According to optB88-vdW//rev-vdW-DF2, IrCl(CO)3* → Ir(CO)3* + Cl* on Ir(111) already carrying 21.3 × 10¹⁴ B adatoms/cm² (A = 1.03 nm²) (remark: the same calculation in rev-vdW-DF2 missed its lab check on clean surfaces' barriers; the surface itself rearranges; an adsorbed state may be short-lived; the layer rearranges into a higher form than its reference, and a lower one may exist; the search may have missed a lower arrangement of the layer; no saddle, as the path falls straight to the products) has a maximum energy along the proposed reaction path, relative to the adsorbed reactant of 0.14 eV.
According to optB88-vdW//rev-vdW-DF2, the reaction Ru(C6H6)(chd)* → Ru(chd)* + C6H6* on Ru(10-15) (chd: 1,3-cyclohexadiene) (remark: the same calculation in rev-vdW-DF2 missed its lab check; an adsorbate's ring lies on the surface, and has nearly left its metal; no saddle, as the path falls straight to the products) has a maximum energy along the proposed reaction path, relative to the adsorbed reactant of 0.00 eV.
At the rev-vdW-DF2 level, Al(CH3)F2* → AlF2* + CH3* on Mo(110) (remark: this method missed its lab check; no saddle, as the path falls straight to the products) shows a maximum energy along the proposed reaction path, relative to the adsorbed reactant of 0.18 eV.